formula & system & functional & remark & result \\
\hline
(111) surface of fcc iridium roughened by randomly placing 0.75 ML of iridium atoms on lattice sites & ensemble average over 2 supercells, each 102 Å² in surface area & PBEsol with spin–orbit coupling + Boltzmann transport & the same calculation in r2SCAN missed its lab check & degree of diffuse electron scattering, 1 - p (0 when purely specular) 0.826; resistivity size-effect coefficient per surface, Δρ × t, thick-film limit 5.15 μΩ cm nm \\
L1_2-type Al₃Li(111) slab with one N atom adsorbed in each surface supercell & surface cell area 111 Å² & r2SCAN + Boltzmann transport & this method missed its lab check on pure metals & degree of diffuse electron scattering, 1 - p (0 when purely specular) 0.744; resistivity size-effect coefficient per surface, Δρ × t, thick-film limit 10.77 μΩ cm nm; cross section for diffuse scattering per defect 6.5 Å²; surface-defect resistivity increase times thickness, referred to the clean surface, per 1 nm⁻² of defects 0.94 μΩ cm nm \\